Computed values

When cubic ThCuIn (F4̄3m) is calculated with HSE, the theoretical band gap is 0.00 eV.

We ran r²SCAN on hexagonal YZr₁₁ (P6/mmm) and found that its theoretical band gap is 0.00 eV.

We ran HSE on cubic Ca₃Fe₄P₄ (I4̄3m) and found that its theoretical band gap is 1.05 eV.

When monoclinic Ba₂ScF₈ (C2/m) is calculated with HSE, the theoretical band gap is 2.05 eV.

When ZnZr6N4 (Cmcm) is calculated with HSE, the theoretical band gap is 0.00 eV.

When cubic lithium zinc antimonide (LiZnSb) (F4̄3m) is calculated with GW (G0W0@r2SCAN), the theoretical band gap is 1.54 eV.

We ran HSE on ferroelectric cesium dihydrogen arsenate and found that its theoretical band gap is 6.06 eV.

We ran HSE on Nb2RuTe4 (C2/m) and found that its theoretical band gap is 0.00 eV.

We ran HSE on tetragonal SrCu₄TiO(PO₄)₄ (P42₁2) and found that its theoretical band gap is 4.24 eV.

When PbHo2S4 (Pnma) is calculated with HSE (remark: 4f levels left out), the theoretical band gap is 3.13 eV.

We ran HSE on Ge2As2O7 (P-1) and found that its theoretical band gap is 5.25 eV.

We ran HSE on monoclinic NaTlCa₂Cl₈ (P2/m) and found that its theoretical band gap is 3.26 eV.